{"compound": "model structure 3 for the SiO2-on-Si(001) system", "system": "Si atom (bonded to 3 O at 1.61 to 1.62 Å and 1 Cl at 2.03 Å; bonded to the added Cl; 3.7 Å into the amorphous SiO2 from the interface) at an O dangling bond (backed by one Si) with Cl in place of the O (charge 0; 5.5 Å into the amorphous SiO2 from the interface) in a stack", "method": "r²SCAN ΔSCF on HSE06 geometries", "remark": "atoms' shifts narrowly missed their lab check; one small model of the interface; the frozen core made Si's shifts 12% too large in test molecules; includes this model's interface dipole", "core-level Si 2p binding-energy shift (relative to the mean line inside the Si without the defect) [eV]": 4.29}